{"compound": "Al", "space_group": "Fm-3m", "system": "under a constant hydrostatic pressure of 8 GPa, in shear on (111) along [11-2], other stresses relaxed, stress and strain counted from the hydrostatic state", "method": "DFT (r2SCAN)", "Al–Al distance for the most elongated Al–Al neighbor pair under 0% shear strain [angstrom]": 2.752, "Al–Al distance for the most elongated Al–Al neighbor pair under 1.4% shear strain [angstrom]": 2.770, "Al–Al distance for the most elongated Al–Al neighbor pair under 3.5% shear strain [angstrom]": 2.798, "Al–Al distance for the most elongated Al–Al neighbor pair under 7% shear strain [angstrom]": 2.848, "Al–Al distance for the most elongated Al–Al neighbor pair under 10.5% shear strain [angstrom]": 2.902, "Al–Al distance for the most elongated Al–Al neighbor pair under 14% shear strain [angstrom]": 2.958}
{"compound": "cubic PtAl2", "space_group": "No. 225", "system": "C1 (fluorite) structure, fully relaxed tensile deformation in the [100] direction", "method": "DFT (r2SCAN)", "spacing of the Al-Al neighbours stretched most by the load at 0% strain in tension [angstrom]": 2.949, "spacing of the Al-Al neighbours stretched most by the load at 1% strain in tension [angstrom]": 2.979, "spacing of the Al-Al neighbours stretched most by the load at 2.5% strain in tension [angstrom]": 3.023, "spacing of the Al-Al neighbours stretched most by the load at 5% strain in tension [angstrom]": 3.097, "spacing of the Al-Al neighbours stretched most by the load at 7.5% strain in tension [angstrom]": 3.171}